{"compound": "self-trapped holes (a peroxide at charge +2) in amorphous Ga-Zn oxide (Ga:Zn = 2:1)", "system": "mean over sites at the top of the valence band, Fermi level at the conduction band minimum, against the perfect film", "method": "HSE06 (relaxed in HSE06)", "remark": "a learned potential made the glass; not checked against measurements, and a related check on crystals missed", "formation energy (charge +2) [eV]": 4.85, "formation energy (charge +1) [eV]": 2.71}
{"compound": "a bilayer of GaSe-type GaInS2 (S-Ga-In-S from the bottom) on PtSe2 midway between AbC AccA and AbC BaaB stacking", "system": "sites lettered from the bottom, anions in capitals, strained to a common lattice", "method": "optB86b-vdW", "remark": "not checked against measurements; sensitive to the choice of valence shells", "energy relative to AbC AccA stacking [meV per unit cell]": 18.63, "interlayer spacing between the facing atomic planes [Å]": 3.142}
{"compound": "a-SiCN:H (21 at.% H, Si46N32C26H28)", "system": "one H2O molecule, at one cell's bottleneck, in a ring of 10 Si, 6 C and 4 N atoms, centred 1.71 Å from the nearest atom of the undisturbed glass, closest contact H to H 1.60 Å", "method": "r²SCAN+rVV10", "remark": "the glass is a bond-switching model; for the intact gas, which may also react with the glass", "length of the hop over the barrier [Å]": 3.6, "largest net move of an atom of the glass in the hop over the barrier [Å]": 0.5, "barrier of that single hop from its shallower side (at coarser settings) [eV]": 0.37, "barrier of that single hop from its deeper side (at coarser settings) [eV]": 0.51}
{"compound": "otherwise hydrogen-terminated Ge(001) 2x1 surface", "system": "reaction SiH3Cl(g) → SiH3* + Cl* (dissociative adsorption; SiH3 goes to the Ge atom and Cl to the Sn atom) at neighbouring atoms of two dimers in one row (bare Ge and bare Sn), surface supercell of 2.56 nm²", "method": "r²SCAN+rVV10", "remark": "not checked against measurements", "adsorption energy before reaction (negative if bound) [eV]": -0.47, "reaction energy (from the separated reactants to the product) [eV]": -1.67}
{"compound": "4H-SiC", "system": "(Ga_Si + As_Si) complex, 4H polytype, charge 0, on the Si site with 4 C at 1.88 to 1.89 Å and the Si site with 4 C at 1.89 to 1.90 Å, atom: As with 4 C at 1.89 to 1.93 Å, part of the defect", "method": "HSE06 ΔSCF on r²SCAN geometries", "remark": "such values missed their lab check", "core-level As 3d binding-energy shift (relative to As on Si's site at charge +1) [eV]": -0.51}
{"compound": "AlMeCl2 adsorbed on bare monoclinic HfO2(-111)", "system": "coverage 0.76 × 10¹⁴ cm⁻², molecular state", "method": "ωB97M-V//r²SCAN+rVV10", "remark": "not checked against measurements; counts from the monomer, though the vapour can be largely dimers", "adsorption energy (negative if bound) [eV]": -3.53}
{"compound": "removal of one chlorine atom from an isolated LaCl2(NiPr2) molecule to leave LaCl(NiPr2)", "method": "r²SCAN-D4//ωB97X-D3(BJ)", "remark": "not checked against measurements", "bond dissociation energy at 0 K [eV]": 5.28}
{"compound": "CCHC(O)O* dissociation into CHC* and CO2* on Pt(111)", "method": "harmonic transition-state theory on RPBE//rev-vdW-DF2", "log10 of the forward rate constant in s⁻¹ (200 °C)": 5.0, "log10 of the forward rate constant in s⁻¹ (300 °C)": 6.7, "log10 of the forward rate constant in s⁻¹ (400 °C)": 7.9, "log10 of the backward rate constant in s⁻¹ (300 °C, per site at unit coverages)": 2.3}